Simulation summary

Crystal & Space group & Case & Theory & Remark & Result \\
\hline
TiN(001)/a-Ta$_2$O$_5$/TiN(001) stack with 5.2 extra O atoms per nm² & - & Ti atom (bonded to 1 O at 1.80 Å and 4 N at 1.98 to 2.28 Å; 2.3 Å from the defect's centre; in the electrode's outer plane) at an N vacancy (in the electrode's outer plane) in a stack & r2SCAN & one small model of the interface & Bader partial charge q of titanium (ground state) 1.93 e \\
cubic Ni$_3$Si (trinickel silicide) & Pm$\bar{3}$m, No. 221 & Ti$_{i}$ migration & r2SCAN & - & QTAIM (Bader) net atomic charge of Ti at the saddle point 1.29 e; m_Ti at the TS 0 μ_B; saddle-point relaxation volume 26.8 Å³; shortest Ti–Ni separation in the transition-state geometry 2.04 Å; shortest Ti–Si separation in the transition-state geometry 2.33 Å \\
OH-terminated anatase TiO$_2$(001) (4.7 terminal OH nm⁻²) & - & surface Ti atom (bonded to 5 O, and to Cl of the adsorbate; 1.6 Å below the adsorbate-free surface's top heavy atom; one of 3 alike) beside intact adsorbed ZrCl4, coverage 0.78 per nm² & r2SCAN on r2SCAN+rVV10 geometries & the real surface's full reconstruction is left out; less sure, as electrons probably drifted into a level that the hole pulls down & final-state Bader charge of Ti, including the core-hole charge 2.07 e \\
ZrC & Fm-3m & Ti migration by the vacancy mechanism, on Zr's site, paired with a vacancy of Zr & r2SCAN & - & Bader charge of Ti in the lowest-energy configuration 1.76 e; μ(Ti) in the lowest-energy state 0 μ_B; relaxation volume Ω$_{rel}$ of the lowest-energy state -2.5 Å³; shortest Ti-C distance in the lowest-energy state 2.10 Å \\
amorphous SiO2 between TiN(001) electrodes with 1.7 more O per nm² & - & Ti atom (bonded to 5 N at 2.06 to 2.15 Å and 1 O at 2.12 Å; bonded to the added O; 2.2 Å into the electrode from the electrode's outer plane) at O on N's site (in the electrode's outer plane) in a stack & r2SCAN & one small model of the interface & Bader partial charge q of titanium (ground state) 1.86 e \\